## MnFe (space group P4/mmm)
PBEsol results
remark: doubtful
energy of mixing from Fe and Mn in the Fm-3m structure: -33.45 meV/atom

## Mn₃Fe (space group Pm3̄m)
PBEsol results
remark: doubtful
energy of mixing from Fe and Mn in the Fm-3m structure: -20.56 meV/atom